Calculated properties

Calculations on indium-site lead (Pb(In)) (site 1 of 2) in In2GaSb3 (space group P3m1) (site fraction 1/8) with GGA-PBEsol yield an energy of substitution of 0.9 eV.